DFT results

Crystal, Symmetry, Theory, Fermi-level density of states g(E_F) in the presence of SOC [per eV per atom]
lanthanum rhodium telluride (La2RhTe), #166, r2SCAN+rVV10, 0.64
Co-Sn compound CoSn3, #64, r2SCAN meta-GGA, 0.31